- AuFe$_{5}$Mn$_{2}$N$_{7}$ (R3m): DFT (r2SCAN) net magnetic moment μ 0.00 μB per atom
- In$_{2}$SiO$_{5}$ (P2$_{1}$/c): DFT (r2SCAN) theoretical density 6.05 g/cc, energy relative to the most stable decomposition products 62 meV atom⁻¹, cohesive energy 5.20 eV atom⁻¹
- TeF6 (R-3), (0001) surface: r²SCAN+rVV10 E$_{vac}$ − E$_{VBM}$ 11.15 eV
- Re$_{2}$Ta$_{2}$CrO$_{15}$ (C2): hybrid DFT (HSE06) theoretical E$_{g}$ (direct) 2.60 eV